DFT results

Formula	Space group	Case	Theory	Result
tetragonal Ca3 Pd4 Zr1	P4/mmm, #123	Nb dopant on a Zr site (Nb_Zr), 1 out of 4	r²SCAN+SOC	density of electronic states g(E) within roughly 0.4 eV on either side of the Fermi level 0.468 states/eV per atom
D03 Fe₃Ga	Fm-3m, #225	Ge dopant on a Fe site (Ge_Fe) (next to 8 Fe), 16.7% Ge-doped	v2-sregTM	density of electronic states g(E) within roughly 0.4 eV on either side of the Fermi level 1.022 states/eV per atom; spin polarisation in the vicinity of the Fermi level -23.24 %; total magnetization of the cell 6.759 μ_B; maximum atom-resolved spin moment 2.598 μ_B
hexagonal Cu2 Ga3 La1	P6/mmm, #191	Pb dopant on a Ga site (Pb_Ga), 1 out of 18	r2SCAN	density of electronic states g(E) within roughly 0.4 eV on either side of the Fermi level 0.316 states/eV per atom
orthorhombic Co1 Cu2 Pt3	Pmm2, #25	-	r²SCAN+rVV10	density of electronic states g(E) within roughly 0.4 eV on either side of the Fermi level 0.792 states/eV per atom; spin polarisation in the vicinity of the Fermi level -28.96 %; maximum atom-resolved spin moment 2.175 μ_B